DFT results

tetragonal AlBe2N4P [I-42m] was studied in r2SCAN, where its D_calc equals 3.27 g/cm3, its formation energy with respect to competing phases equals -4 meV atom⁻¹ and its E_coh equals 5.50 eV/atom.
triclinic AlBaO4 [P1] was studied in r2SCAN, where its D_calc equals 4.15 g/cm3, its formation energy with respect to competing phases equals 40 meV atom⁻¹ and its E_coh equals 5.26 eV/atom.
orthorhombic Si3Zr [Pmma] was studied in r2SCAN, where its D_calc equals 4.15 g/cm3, its formation energy with respect to competing phases equals 31 meV atom⁻¹, its E_coh equals 5.39 eV/atom and its density of states at the Fermi level equals 0.18 per eV per atom.
triclinic GeIn2O6Sr [P-1] was studied in r2SCAN, where its D_calc equals 5.81 g/cm3, its formation energy with respect to competing phases equals 59 meV atom⁻¹ and its E_coh equals 4.90 eV/atom.
monoclinic MoO6SiSr [P2/c] was studied in r2SCAN, where its D_calc equals 3.97 g/cm3, its formation energy with respect to competing phases equals 65 meV atom⁻¹ and its E_coh equals 6.03 eV/atom.
Mo12Fe12C5 [F-43m] was studied in r2SCAN, where its D_calc equals 8.81 g/cm3, its formation energy with respect to competing phases equals 114 meV atom⁻¹, its E_coh equals 5.53 eV/atom and its density of states at the Fermi level equals 0.81 per eV per atom.
Within r2SCAN+rVV10, RuWO4N [Cc] is found to have a D_calc of 7.65 g/cm3, a formation energy with respect to competing phases of 182 meV atom⁻¹, an E_coh of 5.89 eV/atom and a density of states at the Fermi level of 0.11 per eV per atom.
Within r2SCAN+U, orthorhombic BiFeO6Sr2 [Cmc2_1] is found to have a D_calc of 5.45 g/cm3 and a formation energy with respect to competing phases of 151 meV atom⁻¹.
Within r2SCAN, Ba3Ca4Gd3Lu3NiTe12 [R3] is found to have a D_calc of 5.99 g/cm3, a formation energy with respect to competing phases of 65 meV atom⁻¹ and an E_coh of 4.38 eV/atom.
Within r2SCAN+U, CaFeO(AsO4) [P212121] is found to have a D_calc of 4.15 g/cm3 and a formation energy with respect to competing phases of 49 meV atom⁻¹.
Within r2SCAN+rVV10, MnNb7Se14 [P-6] is found to have a D_calc of 5.97 g/cm3, a formation energy with respect to competing phases of 46 meV atom⁻¹, an E_coh of 5.02 eV/atom and a density of states at the Fermi level of 0.37 per eV per atom.
ScTh3P2O3N [Imm2] was studied in r2SCAN, where its D_calc equals 7.63 g/cm3, its formation energy with respect to competing phases equals 142 meV atom⁻¹ and its E_coh equals 6.95 eV/atom.
Within r2SCAN+rVV10, orthorhombic CuLiSiTe4Tl2 [Ima2] is found to have a D_calc of 6.44 g/cm3, a formation energy with respect to competing phases of 32 meV atom⁻¹ and an E_coh of 3.15 eV/atom.
orthorhombic ScTe3Y [Fdd2] was studied in r2SCAN+rVV10, where its D_calc equals 5.34 g/cm3, its formation energy with respect to competing phases equals 8 meV atom⁻¹ and its E_coh equals 4.77 eV/atom.
monoclinic Ag2CuO4P [P2_1/c] was studied in r2SCAN+rVV10, where its D_calc equals 6.09 g/cm3, its formation energy with respect to competing phases equals 60 meV atom⁻¹, its E_coh equals 4.46 eV/atom and its density of states at the Fermi level equals 0.06 per eV per atom.
Within r2SCAN+rVV10, monoclinic GeS3Se [C2] is found to have a D_calc of 3.26 g/cm3, a formation energy with respect to competing phases of 24 meV atom⁻¹ and an E_coh of 3.41 eV/atom.